Simulation summary

1. GaBa in R-3m: r²SCAN net magnetization 0.0 μB per atom
2. PdGeSb in Pbca: r²SCAN+rVV10 net magnetization 0.0 μB per atom